Calculated properties

According to r2SCAN molecular dynamics, one impact of a neutral 5 eV F atom on Cl-terminated Si(100)-(2×1) (one Cl per dimer atom) (normal incidence, impact parameter 1.91 Å to Si (1.2 Å below the top) and 0.14 Å to another Si (2.5 Å below the top), slab at 0 K, depths below the host's highest atom, negative above it) (remark: one trajectory, not a mean) has a distance from the projectile to the nearest atom at 1.2 fs of 3.25 angstrom, a distance from the projectile to the nearest atom at 9.7 fs of 2.91 angstrom, a distance from the projectile to the nearest atom at 18.1 fs of 2.68 angstrom, a distance from the projectile to the nearest atom at 26.6 fs of 2.58 angstrom, a distance from the projectile to the nearest atom at 34.9 fs of 2.64 angstrom and a distance from the projectile to the nearest atom at 42.9 fs of 2.74 angstrom.
At the r2SCAN molecular dynamics level, one impact of a neutral 25 eV H atom on reconstructed bare β-Si3N4(0001) (perpendicular impact on a slab at 0 K, lateral offsets of 1.78 Å from N lying 0.8 Å below the uppermost host atom and 0.46 Å from Si lying 1.9 Å below it, depth negative above that atom) (remark: one trajectory, not a mean) shows a distance from the projectile to the nearest atom at 0.1 fs of 2.86 angstrom, a distance from the projectile to the nearest atom at 1 fs of 2.40 angstrom, a distance from the projectile to the nearest atom at 1.9 fs of 2.03 angstrom, a distance from the projectile to the nearest atom at 2.9 fs of 1.50 angstrom, a distance from the projectile to the nearest atom at 3.8 fs of 0.94 angstrom and a distance from the projectile to the nearest atom at 4.4 fs of 0.79 angstrom.
At the r2SCAN molecular dynamics level, one impact of a neutral 50 eV Ar atom on clean (110) surface of tungsten (incidence ⊥ surface, two top-layer W atoms 1.57 and 1.69 Å off the incident axis, slab T = 0 K, depth from the top host atom (+ below, − above)) (remark: one trajectory, not a mean) shows a distance from the projectile to the nearest atom at 0.8 fs of 4.27 angstrom, a distance from the projectile to the nearest atom at 5 fs of 3.67 angstrom, a distance from the projectile to the nearest atom at 9.2 fs of 3.10 angstrom, a distance from the projectile to the nearest atom at 13.4 fs of 2.56 angstrom, a distance from the projectile to the nearest atom at 17.7 fs of 2.09 angstrom and a distance from the projectile to the nearest atom at 22.4 fs of 1.76 angstrom.
At the r2SCAN molecular dynamics level, one impact of a neutral 50 eV Ar atom on (2×1) O overlayer of 0.5 ML coverage on Mo(110), O in threefold hollows (incident at 55° from the normal, on a line that passes 1.28 Å from O 1.1 Å above the top and 1.56 Å from Mo at the top, slab at 0 K, depths below the host's highest atom, negative above it) (remark: one trajectory, not a mean) shows a distance from the projectile to the nearest atom at 0.8 fs of 3.67 angstrom, a distance from the projectile to the nearest atom at 5 fs of 3.07 angstrom, a distance from the projectile to the nearest atom at 9.2 fs of 2.50 angstrom, a distance from the projectile to the nearest atom at 13.4 fs of 1.99 angstrom, a distance from the projectile to the nearest atom at 17.7 fs of 1.67 angstrom and a distance from the projectile to the nearest atom at 22.1 fs of 1.70 angstrom.
According to r2SCAN molecular dynamics, one impact of a neutral 25 eV Ar atom on reconstructed amorphous SiO2 with F (incident along the normal, aimed at a point 0.1 Å from the highest atom, which is F, on a line that passes 0.10 Å from F 0.8 Å above the top and 1.02 Å from Si 0.4 Å below the top, slab at 0 K, depths below the host's highest atom, negative above it) (remark: one trajectory, not a mean; a learned potential made the glass) has a distance from the projectile to the nearest atom at 1.2 fs of 3.22 angstrom, a distance from the projectile to the nearest atom at 7.1 fs of 2.57 angstrom, a distance from the projectile to the nearest atom at 13.1 fs of 1.94 angstrom, a distance from the projectile to the nearest atom at 20 fs of 1.54 angstrom, a distance from the projectile to the nearest atom at 41.5 fs of 2.89 angstrom and a distance from the projectile to the nearest atom at 74.8 fs of 3.09 angstrom.
According to r2SCAN molecular dynamics, one impact of a neutral 15 eV Ar atom on bare amorphous Al2O3 (normally incident, offset 0.1 Å from the centre of the widest interatomic gap at the top, straight-line path 0.60 Å from the O 1.6 Å below the top and 1.78 Å from the Al 1.7 Å below the top, Ts = 0 K, depth positive into the host from its highest atom, negative above) (remark: one trajectory, not a mean; a learned potential made the glass) has a distance from the projectile to the nearest atom at 110.6 fs of 2.54 angstrom, a distance from the projectile to the nearest atom at 131.6 fs of 2.69 angstrom, a distance from the projectile to the nearest atom at 149.6 fs of 3.21 angstrom, a distance from the projectile to the nearest atom at 167.6 fs of 3.60 angstrom and a distance from the projectile to the nearest atom at 185.6 fs of 3.95 angstrom.
According to r2SCAN molecular dynamics, one impact of a neutral 25 eV O atom on bare m-HfO2(-111) surface (perpendicular impact on a slab at 0 K, lateral offsets of 0.80 Å from O lying 1.2 Å below the uppermost host atom and 1.59 Å from Hf lying 1.2 Å below it, depth negative above that atom) (remark: one trajectory, not a mean) has a distance from the projectile to the nearest atom at 0.5 fs of 3.44 angstrom, a distance from the projectile to the nearest atom at 4.1 fs of 3.00 angstrom, a distance from the projectile to the nearest atom at 7.7 fs of 2.59 angstrom, a distance from the projectile to the nearest atom at 11.3 fs of 2.01 angstrom, a distance from the projectile to the nearest atom at 15 fs of 1.47 angstrom and a distance from the projectile to the nearest atom at 18.7 fs of 1.07 angstrom.
At the r2SCAN molecular dynamics level, one impact of a neutral 25 eV H atom on clean (0001) surface of ruthenium (projectile launched perpendicular to the surface, aimed to miss top-layer ruthenium by 0.77 Å and ruthenium 2.0 Å deep by 1.30 Å, 0 K substrate, depths taken from the highest host atom, negative above it) (remark: one trajectory, not a mean; leaves out the loss to the electrons, which may be larger) shows a distance from the projectile to the nearest atom at 0.1 fs of 2.82 angstrom, a distance from the projectile to the nearest atom at 1 fs of 2.22 angstrom, a distance from the projectile to the nearest atom at 1.9 fs of 1.64 angstrom, a distance from the projectile to the nearest atom at 2.8 fs of 1.13 angstrom, a distance from the projectile to the nearest atom at 3.8 fs of 1.01 angstrom and a distance from the projectile to the nearest atom at 4.8 fs of 1.48 angstrom.